Simulation summary

At the rVV10 level, C8H18N2Se4 (C2/m, #12) shows an enthalpy of formation of -0.07 eV/atom. At the GAM level, Co3 Nb1 W1 (Cc, #9) (remark: doubtful: it includes the strain energy of another functional's geometry) shows an enthalpy of formation of 0.24 eV/atom. At the hybrid DFT (HSE06) level, As1 Ga6 P2 Sb3 (P3m1, #156) (remark: doubtful: it includes the strain energy of another functional's geometry) shows an enthalpy of formation of -0.29 eV/atom. According to hybrid DFT (HSE06), Cd1 S3 Sn2 (Cmmm, #65) (Cmmm ordering) (remark: doubtful: it includes the strain energy of another functional's geometry) has an enthalpy of formation of -0.42 eV/atom. At the DFT-PBEsol level, Al1 Ga3 In1 Sb5 (Cm, #8) (remark: doubtful: it relaxed to a cell whose proportions differ from the given one's by over 8%) shows an enthalpy of formation of -0.09 eV/atom. According to DFT (r2SCAN), Al2 Fe1 Ir2 Mn1 Ti2 (P-4m2, #115) has an enthalpy of formation of -0.75 eV/atom. At the MS-PBEl level, Cs2HAuCl6 (I4/mmm) (remark: doubtful: it includes the strain energy of another functional's geometry) shows an enthalpy of formation of -1.07 eV/atom. According to DFT-PBEsol, Co1 Ni1 Sb4 V2 (P312, #149) (remark: doubtful: it relaxed to a cell whose proportions differ from the given one's by over 8%) has an enthalpy of formation of -0.09 eV/atom. According to hybrid DFT (HSE06), NiMn2NbO6 (P1) has an enthalpy of formation of -2.11 eV/atom. According to optB88-vdW, Hg4 La3 Pd4 (Immm, #71) (remark: doubtful: it includes the strain energy of another functional's geometry) has an enthalpy of formation of -0.78 eV/atom. At the hybrid DFT (HSE06) level, Ca1 Ir1 Ni1 (Imma, #74) shows an enthalpy of formation of -0.31 eV/atom. At the r2SCAN-L level, Co4 Fe8 Ga1 Ge3 (P-43m, #215) (remark: doubtful: it includes the strain energy of another functional's geometry) shows an enthalpy of formation of -0.14 eV/atom.